Calculated properties

PET-OMAD-S (machine-learned potential) gives In8TeSeS2 (space group Cm) a formation enthalpy of -0.26 eV atom⁻¹.
r²SCAN gives the (10-11) surface of Au6Cu7 (space group R-3m) (12.6 Å film) a vacuum work function of 4.72 eV.